Simulation summary

## Sr$_3$STe$_2$ (P$\bar{3}$m1)
ωB97X results
calculated min. direct gap: 7.705 eV

## Mg$_2$TeSe (P4/mmm)
r2SCAN+D4 results
direction-averaged optical dielectric constant: 6.629
n$_∞$ (orientational average): 2.575

## LaAuZn$_2$Ga (Imm2)
r2SCAN-L results
remark: doubtful: it includes the strain energy of another functional's geometry
heat of formation: -0.5 eV per atom

## In$_4$Al$_3$PAs$_6$ (R3m)
r²SCAN results
heat of formation: -0.5 eV per atom